Simulation summary

1. CuMg3O4 (space group I4/mmm): r2SCAN crystallographic density Dx 4.48 g/cc, decomposition energy (negative if stable) 45 meV per atom, E_coh 4.93 eV per atom